SnPbGe2 (P3m1) by PET-OMat-S (machine-learned potential) → VRH shear modulus G 22.53 GPa, Young's modulus (Voigt–Reuss–Hill average) 57.00 GPa, single-crystal elastic constant C11 74.92 GPa, single-crystal elastic constant C12 24.93 GPa, single-crystal elastic constant C13 21.22 GPa, single-crystal elastic constant C33 79.28 GPa
Sr2Ag2AsPO8 (Amm2), +2% uniaxial strain along [010] by hybrid DFT (HSE06) → calculated energy gap 3.4 eV
monoclinic WSr2O5 (#15) by DFT (PBEsol) → lattice constant a 11.31 Å, lattice parameter b 5.649 Å, lattice parameter c 7.699 Å, volumetric mass density 6.300 g/cm³, mean nearest-neighbour distance 2.043 Å, β (conventional cell) 109.8 deg
HfCo2Cu (P4/mmm) by hybrid DFT (HSE06) → calculated energy gap 0.0 eV